Calculated properties

compound & space group & case & theory & result \\
\hline
tetragonal Ag1 Cu2 Hf2 Pd1 & I4/mmm, no. 139 & - & DFT (r2SCAN) & cell volume per atom 16.3 Å^3/atom \\
Bi2AsS & R-3m & (11-20) surface, 8.0 Å film & DFT (r2SCAN) & vacuum work function 4.05 eV \\
tetragonal Au2 Rh1 Sc1 & P4/mmm, no. 123 & - & DFT (LDA) & DOS within ~0.4 eV of E$_F$ 0.187 states/eV per atom \\
rhombohedral Al2 C3 Nb2 Ti3 & R3m, no. 160 & neutral vacancy on the C sublattice (site 3 of 3), 40-atom cell, μ$_i$ = μ$_i$(pure element) & r2SCAN+D3(BJ) & energy of formation 3.39 eV \\